GW (G₀W₀@HSE06) run on InGa4AlP4Sb2 in Cm finished: calculated VBM–CBM gap = 0.90 eV